Calculated properties

crystal	case	functional	remark	ΔE‡ for the hop into a neighboring W vacancy [eV]
B on W's site in amorphous W64B20N16	mean over sites	PBEsol on r²SCAN geometries	not checked against measurements; a learned potential made the glass; sites were chosen for an easy hop of the host's atom	0.78
La on W's site in amorphous WSi2	mean over sites	RPBE on r²SCAN geometries	not checked against measurements; a learned potential made the glass; only 2 sites gave a value; sites were chosen for an easy hop of the host's atom	0.97
Sb substituting for W in amorphous W50Si20N30	mean over sites	PBEsol on r²SCAN geometries	not checked against measurements; a learned potential made the glass; only 1 site gave a value; sites were chosen for an easy hop of the host's atom	0.84